DFT results

* B4MoTi (space group P6/mmm), carbon-on-boron substitution, 1 in 16: r2SCAN+rVV10 ΔE_sub 2.17 eV